First-principles data

HSE06 run on corundum (aluminum(III) oxide), vacancy on the Al sublattice (V(Al)), charge -2, spin 1/2, about C1 symmetry, nucleus: Al with 6 O at 1.86 to 1.94 Å, 1.89 Å from the atom with the most spin (remark: the isotropic part lacks core polarization) finished: isotropic ²⁷Al hyperfine coupling a = -19.6 MHz, axial ²⁷Al hyperfine coupling b (A∥ = a + 2b) = 1.11 MHz
DD-RSH-CAM run on 3C-carborundum (F4̄3m, #216), Pb atom occupying a C lattice site (Pb(C)) (remark: spin-orbit coupling matters here, and is left out) finished: transition level above valence band (+3/+2) = 0.52 eV, transition level below conduction band (+3/+2) = 1.93 eV, transition level above valence band (+2/+1) = 0.84 eV, transition level below conduction band (+2/+1) = 1.60 eV, transition level above valence band (+1/0) = 1.28 eV, transition level below conduction band (+1/0) = 1.17 eV
DD-PBE0 on HSE06 geometries run on wurtzite ZnO (P63mc), Pt on Zn's site, charge +1, spin 1/2, about Cs symmetry, nucleus: Pt with 5 O at 2.03 to 2.21 Å, part of the defect and with the most spin finished: net spin on the atom (in its Voronoi cell) = 0.598 electrons
transition-state theory on optB88-vdW//r2SCAN+rVV10 run on Cu₂O(100) with 5.6×10¹⁴ cm⁻² bridging OH (copper native oxide model), reaction WCl5 → WCl4* + Cl* (with one of the surface's O pulled off it and onto the W, so that the unit has no bond to the surface), 1.43 nm² surface unit cell, gas-phase pressure of 10 Pa (remark: r2SCAN+rVV10 missed its lab check on sticking probabilities; a lower path may exist; a lower, reacted state exists; an electron probably moves on adsorption; includes a rearrangement of the surface) finished: log10 of the rate constant of the reaction from the adsorbed state in s⁻¹ (250 °C) = 10.4
LAK on r2SCAN geometries run on amorphous In-Ga-Zn oxide (In:Ga:Zn = 1:1:2), Ga atom (bonded to 4 O; 2.37 Å from the defect) at interstitial H (charge -1; as a hydroxyl; nearest metals Ga at 2.4 Å, In at 2.7 Å, In at 2.8 Å, Zn at 3.0 Å and In at 3.0 Å) (remark: such values missed their lab check; a learned potential made the glass; it may ionize in a larger cell; metals trap two of the electrons, and in HSE06 such forms are almost never as stable as charge +1; includes a lasting rearrangement of the glass) finished: quadrupole coupling C_Q of ⁷¹Ga = -17.1 MHz
PBE0-D3(BJ)//ωB97X-D3(BJ) run on intermediate of the gas-phase ligand exchange Cu(P(CH3)3)Cp + AlH3 → CuH(P(CH3)3) + AlH2Cp, singlet, both breaking and forming bonds present (remark: not checked against measurements) finished: enthalpy at 298 K relative to the separated reactants = -116.9 kJ/mol
r2SCAN run on substitutional fluorine impurity (F_O) in an amorphous oxide of In and Ga in the atomic ratio 1:1 (remark: a learned potential made the glass; not checked against measurements; the sites that gave a value needn't be typical) finished: standard deviation over sites of the reaction energy of filling the O vacancy (from ½F2, charge 0 when empty and +1 when filled, Fermi level at the conduction band minimum) = 0.42 eV, standard deviation over sites of the reaction energy of filling the O vacancy (from ½F2, charge +2 when empty and +1 when filled, Fermi level at the conduction band minimum) = 0.60 eV
r2SCAN on HSE06 geometries run on quartz (silicon(IV) oxide) (P3₂21, #154), Ag atom occupying a Si lattice site (Ag(Si)), charge 0, spin 1/2, about C2 symmetry, nucleus: Si with 4 O at 1.61 to 1.65 Å, 1.65 Å from the atom with the most spin, mean of 2 alike (remark: HSE06, which gave the structure, may spread the hole too far) finished: net spin on the atom (in its Voronoi cell) = 0.000 electrons
HSE06 on r2SCAN geometries run on amorphous phase of In-Ga-Zn-O with 1:3:2 cation stoichiometry, Zn atom (bonded to 4 O at 1.93 to 2.03 Å), pristine, quenched model 5 (remark: such values missed their lab check; a learned potential made the glass) finished: quadrupole coupling C_Q of ⁶⁷Zn = 18.5 MHz
r2SCAN ΔSCF run on diamond cubic Si (Fd-3m), Se on Si's site next to Se on Si's site, charge 0, atom: Se with 3 Si at 2.41 to 2.42 Å, part of the defect (remark: such values missed their lab check, which had only other elements; one k-point can split like atoms by about 0.3 eV; less sure, as charge may have moved towards the hole) finished: core-level Se 3d binding-energy shift (relative to Se on Si's site at charge 0) = -0.58 eV, final-state (screening) part of the Se 3d shift (relative to Se on Si's site at charge 0) = 0.07 eV
ωB97M-V//ωB97X-D3(BJ) run on gas-phase reaction SiClBr₂⁻ → SiBr₂⁻ + Cl (remark: not checked against measurements) finished: dissociation energy at 0 K = 4.56 eV
transition-state theory on optB88-vdW//r2SCAN+rVV10 run on a-HfO₂ slab with 6.7 surface OH per nm², full inhibitor layer of trimethylamine (bound by NMe3 → NMe3*), in-plane cell area 1.19 nm², areal density of 1.7 molecules/nm² (remark: r2SCAN+rVV10 missed its lab check on layers' densities and losses; one more molecule would fit; one patch of a glass that a learned potential made; this layer may not form) finished: log10 of the rate constant of molecular desorption in s⁻¹ (150 °C) = 9.8, log10 of the rate constant of molecular desorption in s⁻¹ (250 °C) = 11.2, log10 of the rate constant of molecular desorption in s⁻¹ (350 °C) = 12.2, log10 of the rate constant of molecular desorption in s⁻¹ (450 °C) = 12.8